[RPBE//rev-vdW-DF2] an adlayer of SiH on Mo/Si-terminated tetragonal MoSi2(110), 1.25 nm² cell (remark: not checked against measurements): E_f per adsorbate at 0.8 nm⁻² (average, referenced to SiH4(g) and H2(g)) = -0.41 eV, E_f per adsorbate at 2.4 nm⁻² (average, referenced to SiH4(g) and H2(g)) = -0.29 eV, E_f per adsorbate at 5.6 nm⁻² (average, referenced to SiH4(g) and H2(g)) = -0.29 eV, E_f per adsorbate at 8.0 nm⁻² (average, referenced to SiH4(g) and H2(g)) = -0.24 eV, E_f per adsorbate at 12.0 nm⁻² (average, referenced to SiH4(g) and H2(g)) = -0.16 eV, E_f per adsorbate at 12.8 nm⁻² (average, referenced to SiH4(g) and H2(g)) = -0.06 eV
[RPBE//rev-vdW-DF2] CH2CHCH2 overlayer on Ru(0001), cell cross-section 1.02 nm^2: E_f per adsorbate at 6.9 nm⁻² (average, referenced to CH4(g) and H2(g)) = 4.25 eV
[r2SCAN+rVV10//rev-vdW-DF2] an adlayer of CN on Mo(110), 1.12 nm² cell: average formation energy per adsorbate at a coverage of 6.2 nm⁻², relative to gas-phase CH4, NH3 and H2 = 0.85 eV, average formation energy per adsorbate at a coverage of 7.1 nm⁻², relative to gas-phase CH4, NH3 and H2 = 0.91 eV
[rev-vdW-DF2] overlayer of OH on Si-terminated C54-phase TiSi2(111), cell cross-section 1.36 nm^2 (remark: not checked against measurements): E_f per adsorbate at 0.7 nm⁻² (average, referenced to H2O(g) and H2(g)) = -0.84 eV